Computed values

r²SCAN on PBEsol geometries gives disorder due to antisite defects in NiSi (Pnma, no. 62) (LRO parameter 0.90, ordered = 1, random = 0) an approximate percentage of the projected density of states at EF on Ni atoms of 82 % and an approximate percentage of the projected density of states at EF on Si atoms of 18 %.

r²SCAN on PBEsol geometries predicts that randomly distributed O_N substitutional defects in TaN (Fm-3m, no. 225) (c = 12.0/100 per lattice site, or 24% relative to N sites only) (remark: the perfect host distorts too; the lattice partly rebuilt itself on relaxing; a cell changed shape, which a film might not allow) has an approximate percentage of the projected density of states at EF on Ta atoms of 88 %, an approximate percentage of the projected density of states at EF on N atoms of 10 % and an approximate percentage of the projected density of states at EF on O atoms of 3 %.

r²SCAN on PBEsol geometries predicts that vacancies created by randomly removing Si atoms in RuSi (Pm-3m, no. 221) (c = 2.8/100 per lattice site, or 6% relative to Si sites only) has an approximate percentage of the projected density of states at EF on Si atoms of 16 % and an approximate percentage of the projected density of states at EF on Ru atoms of 84 %.

r²SCAN on PBEsol geometries predicts that disorder due to antisite defects in Al2Lu (Fd-3m, no. 227) (LRO parameter 0.01, ordered = 1, random = 0) (remark: the lattice partly rebuilt itself on relaxing; a cell changed shape, which a film might not allow) has an approximate percentage of the projected density of states at EF on Lu atoms of 79 % and an approximate percentage of the projected density of states at EF on Al atoms of 21 %.